Calculated properties

| crystal | system | method | remark | d_min(Si–Si) [Å] | longest Si–Si bond length [Å] | bond length between surface Si and adsorbate Al [Å] |
|---|---|---|---|---|---|---|
| bare Si(100), with buckled dimers (p(2×2)) | surface Si atom (bonded to 3 Si, and to Al of the adsorbate; 0.1 Å below the adsorbate-free surface's top heavy atom; one of 2 alike) beside reacted AlEt3 (split into C4H10Al (on Si) and C2H5 (on Si)), coverage 0.85 per nm² | r2SCAN+rVV10 | other products may be lower | 2.37 | 2.40 | 2.58 |